DFT results

Within HSE06, the point defect Fe_i in zinc-blende Si0.5Ge0.5 (an ordered alloy, charge 0, spin 1, about Td symmetry, nucleus: Ge with 4 Si at 2.40 Å, 4.8 Å from the atom with the most spin, mean of 4 alike) (remark: the isotropic part lacks core polarization) is found to have an isotropic hyperfine coupling A_iso of the ⁷³Ge nucleus of 4.44 MHz and a ⁷³Ge axial hyperfine parameter b (defined by A∥ = a + 2b) of -0.12 MHz.

The point defect Al_Ge in rutile GeO2 [P42/mnm] (charge 0, spin 1/2, about Cs symmetry, nucleus: Ge with 6 O at 1.83 to 2.02 Å, 2.02 Å from the atom with the most spin) was studied in PBEsol on HSE06 geometries (remark: the isotropic part lacks core polarization), where its isotropic hyperfine coupling A_iso of the ⁷³Ge nucleus equals 4.71 MHz and its ⁷³Ge axial hyperfine parameter b (defined by A∥ = a + 2b) equals 0.10 MHz.

Within PBEsol on HSE06 geometries, a vacancy of Ge in diamond-cubic Ge [Fd-3m] (at the measured lattice, charge -1, spin 1/2, about Cs symmetry, nucleus: Ge with 3 Ge at 2.49 Å, with the most spin) (remark: probably depends on the cell's size; sensitive to the k-mesh; rough, as it's sensitive to the k-mesh; the isotropic part lacks core polarization) is found to have an isotropic hyperfine coupling A_iso of the ⁷³Ge nucleus of -113 MHz and a ⁷³Ge axial hyperfine parameter b (defined by A∥ = a + 2b) of -7.51 MHz.

The point defect Ge_Si in β-Si3N4 [P63/m] (charge -1, spin 1/2, about Cs symmetry, nucleus: Ge with 4 N at 1.88 to 1.92 Å, part of the defect and with the most spin) was studied in PBEsol on HSE06 geometries (remark: this charge is never the stable one; the isotropic part lacks core polarization), where its isotropic hyperfine coupling A_iso of the ⁷³Ge nucleus equals -605 MHz and its ⁷³Ge axial hyperfine parameter b (defined by A∥ = a + 2b) equals -7.12 MHz.

A nearest-neighbor C_O–Ge_Si pair in α-quartz SiO2 (charge 0, spin 1, about C1 symmetry, nucleus: Ge with 3 O at 1.73 to 1.74 Å and 1 C at 1.85 Å, part of the defect, 1.85 Å from the atom with the most spin) was studied in r²SCAN on HSE06 geometries (remark: the isotropic part lacks core polarization), where its isotropic hyperfine coupling A_iso of the ⁷³Ge nucleus equals 16.5 MHz and its ⁷³Ge axial hyperfine parameter b (defined by A∥ = a + 2b) equals 1.03 MHz.

Within DD-PBE0 on HSE06 geometries, a nearest-neighbor Ge_Si–Fe_i pair in diamond cubic Si (charge +1, spin 3/2, about Cs symmetry, nucleus: Ge with 4 Si at 2.39 to 2.43 Å and 1 Fe at 2.83 Å, part of the defect, 2.83 Å from the atom with the most spin) (remark: the isotropic part lacks core polarization) is found to have an isotropic hyperfine coupling A_iso of the ⁷³Ge nucleus of -2.74 MHz and a ⁷³Ge axial hyperfine parameter b (defined by A∥ = a + 2b) of 0.26 MHz.